Simulation summary

rock-salt germanium carbide (001), 6.5-Å-thick slab by r²SCAN+D3(BJ) (remark: doubtful: it includes the strain energy of another functional's geometry) → surface energy 1.2 J/m2
Y$_2$C$_2$IBr, 2D sheet by PET-MAD-S 1.6 (machine-learned potential) → energy of mixing from YCI and YCBr as such sheets 0.072 meV/atom
Ga5AlAs6 (P1), neutral As-on-Ga antisite (site 2 of 5), 24-atom cell, from the pure elements by GGA-PBEsol (remark: doubtful) → defect formation energy 1.9 eV
CdZnO2 (Pmn21), (100) surface, 10.2 Å film by HSE06@PBE → computed band gap 2.2 eV
tetragonal titanium molybdenum nitride (TiMoN) (No. 109), (110) surface, 5.9-Å-thick slab by GGA-PBEsol → surface energy 2.9 J/m2
monoclinic BiSb$_3$Se$_4$Te$_2$ (No. 6), 2D sheet, layer count 2 by r²SCAN → electron affinity 4.6 eV
trigonal La$_{10}$Sn$_6$ICl (No. 162) by MACE-MPA-0 (machine-learned potential) → energy of formation -1.0 eV/atom
FeB-type titanium monosilicide (001) (No. 62), 7.4-Å-thick slab by RPBE → density of states within about 0.2 eV of the Fermi level 1.028 states/eV per atom